formula, functional, remark, "standard deviation over samples of the activation energy of the defect's diffusivity at charge +2, 100 to 400 °C [eV]"
an O vacancy in amorphous InGaZnO4 (cooled at 270 K/ps), r2SCAN + transition-state theory, a learned potential made the glass; not checked against measurements, 0.26